First-principles data

Formula & Case & Functional & Remark & Energy difference between heaped or upright and flat-lying structures (former minus latter) [eV] \\
\hline
Sb_2/ZrN(100) (clean surface) & unreacted with the surface & RPBE & the same calculation in r2SCAN+rVV10 missed its lab check; the program warned about an electronic state & 1.06 \\
adsorbed magnesium cluster of 4 atoms on the clean W-terminated WC(0001) surface & unreacted with the surface & r2SCAN+rVV10 & this method missed its lab check & 1.15 \\
Co_6 cluster on α-cristobalite SiO$_{2}$(101) (4.9 NH$_{2}$/nm²) & unreacted with the surface & HSE06+D3(BJ)//r2SCAN+rVV10 & the same calculation in r2SCAN+rVV10 missed its lab check; may include a change of the surface itself; the program warned about an electronic state; the surface is metastable, as it has a lower form; the flat form isn't level & -1.15 \\
W4 cluster adsorbed on graphene & unreacted with the surface & GGA-PBEsol & the same calculation in r2SCAN+rVV10 missed its lab check & -1.14 \\
adsorbed cobalt cluster of 6 atoms on clean monoclinic ZrO$_{2}$($\bar{1}$11) & unreacted with the surface & rev-vdW-DF2 & the same calculation in r2SCAN+rVV10 missed its lab check; the flat form isn't level & -0.31 \\
a 5-atom Zn cluster on monolayer MoS2 & unreacted with the surface & rev-vdW-DF2 & the same calculation in r2SCAN+rVV10 missed its lab check; a larger cell may hold a lower, longer shape & 0.12 \\
a 6-atom W cluster on bare NiAl(110) & unreacted with the surface & r2SCAN+rVV10 & this method missed its lab check; a larger cell may hold a lower, longer shape & 0.12 \\
supported Au_5 cluster on 1L PtSe$_{2}$ (1T polytype) & unreacted with the surface & GGA-PBEsol & the same calculation in r2SCAN+rVV10 missed its lab check; the flat form isn't level & 0.03 \\
supported In_5 cluster on a single layer of MoTe$_{2}$ & unreacted with the surface & r2SCAN+rVV10 & this method missed its lab check & 0.12 \\
adsorbed rhenium cluster of 2 atoms on clean monoclinic HfO$_{2}$($\bar{1}$11) & unreacted with the surface & HSE06+D3(BJ)//r2SCAN+rVV10 & the same calculation in r2SCAN+rVV10 missed its lab check; rests on an intact structure that is metastable against reacting with the surface; the heaped form may be barely stable, or a saddle & 0.76 \\
W_3 adsorbed on pristine rutile TiO$_{2}$(110) & unreacted with the surface & r2SCAN+rVV10 & this method missed its lab check; rests on an intact structure that is metastable against reacting with the surface; depends on the slab's thickness & 0.10 \\
supported Mn_4 cluster on a single layer of MoSe$_{2}$ & unreacted with the surface & rev-vdW-DF2 & the same calculation in r2SCAN+rVV10 missed its lab check & -0.39 \\